Simulation summary

r2SCAN meta-GGA gives monoclinic francium cesium potassium chloride Fr2CsK3Cl6 (space group C2/m) a mean Cl-site bond distance (CN = 6) of 3.354 Å.